DFT results

Crystal; Symmetry; Case; Method; Remark; Result
clean TiN(100) surface; -; "reaction [C2H3O2]* + Mo(NtBu)2(NMe2)2 → NMe2* + [C2H3O2]Mo(NtBu)2(NMe2)* (Mo(NtBu)2(NMe2)2 = bis(tert-butylimido)bis(dimethylamido)molybdenum) at a full inhibitor layer of acetic acid (bound by AcOH → C2H3O2* + ½ H2; 5.6 per nm²), supercell area of 1.78 nm²"; optB88-vdW//r2SCAN+rVV10; "not checked against measurements; from a constrained structure, not a true saddle; its electronic state is in doubt"; barrier height measured from the adsorbed state 3.99 eV
non-crystalline SiO2 with 4.1 surface OH groups per square nanometer; -; "triethylaluminium adsorbed on a full inhibitor layer of (dimethylamino)trimethylsilane (bound by SiMe3(NMe2) + H* → SiC3H9* + C2H7N; 2.8 per nm²), 1.45 nm² supercell, gas pressure 10 Pa"; transition-state theory on optB88-vdW//r2SCAN+rVV10; "not checked against measurements; one patch of a glass that a learned potential made; the slab has a lower form; with estimated vibrations"; log10 θeq of the intact molecule at 250 °C, neglecting reactions -5.9
4H-SiC; P63mc, no. 186; silicon-site cadmium (Cd_Si), Si(h) site, total magnetization 1 μ_B (q = -1) and 0 μ_B (q = -2); HISS; this method missed its lab check; "transition level ε(−1/−2) measured from the VBM 1.67 eV; transition level ε(−1/−2) measured down from the CBM 2.01 eV"
Si(110):H; -; reaction H* + H* → H2(g) (recombinative desorption) at two bonded surface atoms (Si-H and Si-H), surface supercell of 1.25 nm²; HSE06-D3(BJ)//r2SCAN+rVV10 with a ωB97M-V cluster correction; not checked against measurements; "energy change of reaction, final state = separated products 2.32 eV; E_rxn, adsorbed final state, no desorption 2.23 eV; E_des (product) 0.08 eV"